{"compound": "Ti3IrRhIn3", "space_group": "P3", "system": "Pt substituting for Rh, 1 in 6", "method": "PBEsol", "density of states within about 0.4 eV of the Fermi energy [states/eV per atom]": 0.625}
{"compound": "monoclinic scandium copper germanide Sc2CuGe2", "space_group": "C2/m", "system": "scandium-site tungsten (W(Sc)) (15-fold site), substituted fraction x = 1/12", "method": "HSE06", "density of states within about 0.4 eV of the Fermi energy [states/eV per atom]": 0.344}